First-principles data

Ca2AuN (Fm-3m), at p = 7.5 GPa
functional: r2SCAN meta-GGA
m_e*: 0.15 m₀